Calculated properties

Q: What does DFT (LDA) give for a 2D sheet of AsS2Sb2 (space group #12) (1 monolayer)?
A: The EA is 3.66 eV.

Q: What does MS1 give for a (100)-cut slab of KNa2Se4V (slab thickness of about 11 Å, indexed in the ordered cell, Se atoms nearest the surface replaced with Te)?
A: The EA is 4.59 eV.

Q: What does mBEEF give for AuK5P2 (11-20) (space group #166) (13.9 Å thick)?
A: The EA is 2.23 eV.

Task: estimate the DFT (LDA) result for sulfur incorporated on the selenium sublattice in a sheet of MgPSe3 (1 of 24 replaced).
Answer: EA 4.02 eV

Task: estimate the DFT-r2SCAN result for HLa2LiO3 (010) (space group #71) (7.5 Å thick).
Answer: EA 1.25 eV

Task: estimate the DFT (LDA) result for Cu2HfS4Tl2 (010) (space group #12) (3.7 Å thick).
Answer: EA 4.51 eV

Task: estimate the PBEsol+D3(BJ) result for the (001) surface of CdGa2GeO6 (space group C2/c) (5.2 Å film).
Answer: EA 5.13 eV

Task: estimate the rev-vdW-DF2 result for a 2D sheet of MoS7SeW3 (space group #6) (2-layer-thick film) (remark: doubtful).
Answer: EA 4.07 eV

Q: What does HISS give for a sheet of IrSF (space group P3m1) (4 layers) (remark: doubtful)?
A: The EA is 3.61 eV.

Task: estimate the DFT-PBEsol result for Ga3InP3Sb (11-20) (space group #156) (6.0 Å thick).
Answer: EA 4.57 eV

Task: estimate the DFT-r2SCAN result for Al2AsIn2P3 (11-20) (space group #156) (10.1 Å thick).
Answer: EA 3.74 eV

Q: What does HSEsol give for the (010) surface of Ba2HfOS3 (space group Immm) (5.0 Å film)?
A: The EA is 1.75 eV.

Task: estimate the HISS+SOC result for Cl6Cs2KRh (110) (space group #225) (14.9 Å thick).
Answer: EA 3.31 eV

Q: What does rMS-RPBEl give for AsPtSb (001) (space group #198) (12.4 Å thick)?
A: The EA is 4.66 eV.

Q: What does DFT-PBEsol give for IO4Rb (001) (space group #88) (9.7 Å thick)?
A: The EA is 5.12 eV.

Task: estimate the DFT-PBEsol result for cubic cesium sodium iron chloride (110) (7.3 Å thick).
Answer: EA 5.25 eV

Q: What does DFT-HSE06 give for AlBaGaTe4 (100) (space group #125) (12.6 Å thick)?
A: The EA is 3.75 eV.

Q: What does DFT-r2SCAN give for BaO6PtRu (11-20) (space group #149) (7.9 Å thick)?
A: The EA is 5.27 eV.

Task: estimate the DFT-r2SCAN result for Cl2KTl (11-20) (space group #160) (10.8 Å thick).
Answer: EA 1.64 eV

Task: estimate the DFT-PBEsol result for Cl6IrMgRb (11-20) (space group #149) (9.4 Å thick).
Answer: EA 5.25 eV

Q: What does r2SCAN+D3(BJ) give for a 2D sheet of BiFS (space group #62) (3-layer-thick film)?
A: The EA is 4.06 eV.

Task: estimate the TASK result for elemental silicon (001) (space group #11) (15.7 Å thick hydrogen-passivated film).
Answer: EA 3.56 eV

Q: What does HSE06+D3 give for a 2D sheet of MoO6TeZn (space group #18) (1 monolayer)?
A: The EA is 4.40 eV.

Task: estimate the DFT-HSE06 result for N2OZr2 (100) (space group #139) (12.0 Å thick).
Answer: EA 2.23 eV